| Crystal | System | Functional | Remark | Result |
|---|---|---|---|---|
| bilayer of GaSe-type Ga2SSe (S-Ga-Ga-Se from the bottom) on HfS2 midway between AbC AccA and AbC BaaB stacking | sites lettered from the bottom, anions in capitals, strained to a common lattice | rev-vdW-DF2 | not checked against measurements; sensitive to the choice of valence shells | energy relative to AbC AccA stacking 17.81 meV per unit cell; spacing of the atomic planes bounding the van der Waals gap 3.162 Å |
| an antiparallel bilayer of GaSe-type AlS on HfS2 in AbC BaaB stacking | sites lettered from the bottom, anions in capitals, strained to a common lattice | HSE06-D3(BJ) on r²SCAN+rVV10 geometries | not checked against measurements; sensitive to the layer spacing, which this method didn't relax | energy relative to AbC AccA stacking 14.26 meV per unit cell |
| bilayer of GaSe-type GaInS2 (S-Ga-In-S from the bottom) on HfSe2 with its upper layer shifted 1/6 of the cell's long diagonal from AbC CbbC stacking | sites lettered from the bottom, anions in capitals, strained to a common lattice, AbC AccA is at 1/3 | r²SCAN+rVV10 | not checked against measurements | energy relative to AbC AccA stacking 47.21 meV per unit cell; spacing of the atomic planes bounding the van der Waals gap 3.503 Å; Δφ (electrostatic potential in vacuum, above minus below) -303.5 mV |
| a bilayer of GaSe-type GaInS2 (S-Ga-In-S from the bottom) on SnS2 midway between AbC AccA and AbC BaaB stacking | sites lettered from the bottom, anions in capitals, strained to a common lattice | rev-vdW-DF2 | not checked against measurements | energy relative to AbC AccA stacking 17.48 meV per unit cell; spacing of the atomic planes bounding the van der Waals gap 3.145 Å; Δφ (electrostatic potential in vacuum, above minus below) -309.4 mV |